First-principles data

RuRh3 in I4/mmm, (100) surface, 3.8 Å film
functional: r²SCAN
surface energy γ: 2.7 J/m^2

Hf₄ZrSSe₉ in Cm, #8
functional: rev-vdW-DF2
remark: doubtful
me*: 0.45 mₑ

BaSnO₂ in Pmmn, #59
functional: MS0
formation energy: -2.1 eV per atom

Hf2S in P-3m1, Zr substituting for Hf, 1 in 18
functional: HSE
energy of substitution: -0.2 eV

Ag₄Al₃ in C2/m, #12, (100) facet, slab thickness = 11.0 Å
functional: HSE
remark: doubtful
DOS near EF (about ±0.2 eV): 0.372 states/eV per atom

NiAuIn₂ in P-3m1, #164, (11-20) facet, slab thickness = 4.2 Å
functional: GGA-PBEsol
surface energy γ: 1.0 J/m^2

titanium triselenide in P2₁/m, #11, phosphorus substitutional on selenium (site 3 of 3), 1-in-24 replacement
functional: HSE06+D3(BJ)
calculated E_LUMO − E_HOMO: 0.000 eV

Cd₃Hg₃S₄Se₂ in P3m1, #156
functional: r2SCANh
remark: doubtful
calculated max. energy gap near EF: 0.690 eV

NaAlP₂Se₆ in C2, #5, free-standing 2D crystal, 2-layer slab
functional: LDA
E_vac − E_VBM: 6.2 eV

Hf2Zr2SnS10 in C2/m, sheet, 2 layers
functional: r²SCAN
harmonic mean of the directional hole effective masses: 0.433 mₑ

Fe₅Si₃ in P6₃/mcm, #193
functional: HSE
remark: doubtful
cell spin magnetic moment: 42.36 Bohr magnetons

Ti₂WC₂ in R3m, #160, molybdenum substitutional on tungsten, 14.3% Mo doping
functional: GGA-PBEsol
DOS near EF (about ±0.4 eV): 0.388 states/eV per atom

RbNa₂Cu₃P₂ in R-3m, #166, neutral phosphorus-site vacancy, 32 atoms per supercell
functional: HSE
calculated max. energy gap near EF: 1.311 eV
calculated E_LUMO − E_HOMO: 0.000 eV

ScTaRuIr in F-43m, #216, molybdenum substitutional on tantalum, 1-in-8 replacement
functional: HSE
DOS near EF (about ±0.4 eV): 0.614 states/eV per atom

Sr₂SeBr₂ in R-3m, #166, free-standing 2D crystal, 3-layer slab
functional: r²SCAN
electron affinity (EA): 3.1 eV

PtPdTe₄ in C2/m, #12, (110) facet, slab thickness = 4.0 Å
functional: HISS
work function: 4.7 eV

Ba₃Au₂Zn₂P₄ in P-3m1, #164, aluminum substitutional on zinc, 1-in-8 replacement
functional: LDA
DOS near EF (about ±0.4 eV): 0.249 states/eV per atom

Ag₆Cu in R-3, #148
functional: r2SCAN+SOC
remark: doubtful: it includes the strain energy of another functional's geometry
formation energy: 0.1 eV per atom

MgZn₄S₃Te₂ in R3m, #160
functional: SCAN
remark: doubtful: it includes the strain energy of another functional's geometry
formation energy: -0.8 eV per atom

Fe2Ir in C2/m, (100) surface, 12.5 Å film
functional: HSE
DOS near EF (about ±0.2 eV): 0.400 states/eV per atom
spin polarization near EF: -30.18 %
maximum site-projected spin moment: 3.338 Bohr magnetons

Rb2KRhF6 in Fm-3m, Tl substituting for K, 1 in 4
functional: r²SCAN
calculated max. energy gap near EF: 2.718 eV
calculated E_LUMO − E_HOMO: 2.718 eV

AgCrTe₂ in R-3m, #166, (10-10) facet, slab thickness = 4.5 Å
functional: WC
DOS near EF (about ±0.2 eV): 0.429 states/eV per atom
spin polarization near EF: 70.64 %
maximum site-projected spin moment: 4.240 Bohr magnetons

Ca2PdZn4Si3 in P-4m2, Au substituting for Zn (site 3 of 3), 1 in 12
functional: r2SCAN+SOC
remark: doubtful: it includes the strain energy of another functional's geometry
energy of substitution: -0.4 eV

CuSbF6 in P-31c, Cd substituting for Cu, 1 in 6
functional: GGA-PBEsol
DOS near EF (about ±0.4 eV): 0.208 states/eV per atom

Fe4Pt4Pd2MnNi5 in P2/m
functional: PET-OMat-S (machine-learned potential)
compression modulus: 170 GPa

Zn3Al2Sn3N8 in Pm, neutral N vacancy (site 3 of 8), 32-atom cell
functional: HSE
DOS near EF (about ±0.4 eV): 0.076 states/eV per atom

rhombohedral caesium lead fluoride
functional: HSE
calculated max. energy gap near EF: 4.635 eV
calculated E_LUMO − E_HOMO: 4.635 eV

Zr₂Pt₃S₅Se₅ in P3m1, #156, neutral zirconium-site vacancy (next to 6 S), 45-atom supercell, elemental reference states
functional: r2SCAN+rVV10
defect formation energy: 9.5 eV

B3 beryllium monosulfide, cobalt substitutional on beryllium, 1-in-27 replacement
functional: DSH
cell spin magnetic moment: 3 Bohr magnetons
maximum site-projected spin moment: 2.679 Bohr magnetons

MoVSe₂Te₂ in Pm, #6
functional: PET-OMat-S (machine-learned potential)
remark: doubtful: it includes the strain energy of another functional's geometry
formation energy: -0.5 eV per atom

ilmenite-type zinc metasilicate
functional: r2SCAN0
calculated max. energy gap near EF: 7.204 eV
calculated E_LUMO − E_HOMO: 7.204 eV

Fe2Pd8Sb in C2/m, (100) surface, 20.0 Å film
functional: r²SCAN
calculated band-gap energy: 0.0 eV